When an In atom (bonded to 6 O at 2.09 to 2.43 Å) in amorphous InGaZnO4 of low density (5.53 g/cm³) (defect-free, quenched sample 4) is calculated with r²SCAN with semicore states (remark: such values missed their lab check, which had only other elements; a learned potential made the glass), the indium-115 quadrupolar coupling C_Q is 245 MHz.